Formula & Space group & System & Functional & Remark & Substitutional energy [eV] \\
\hline
orthorhombic NbRhSi & Pnma & Co(Rh) defect, 1/8 substitution & hybrid DFT (HSE06) & doubtful: it includes the strain energy of another functional's geometry & 1.5 \\